HSE06-D3(BJ)//r2SCAN+rVV10 gives the reaction O-WF5* + AcOH → O-WF4(OAc)* + HF (co-reactant's ligand exchange; following O-H* + WF6 → O-WF5* + HF; the grafted W is bonded to one O of the surface) on α-cristobalite SiO2(101) with a single-silanol surface concentration of 4.9 × 10¹⁴ cm⁻² (1.63 nm² cell) a slab ε_LUMO referenced to the vacuum level (after the step, any evolved gas removed) of -4.58 eV.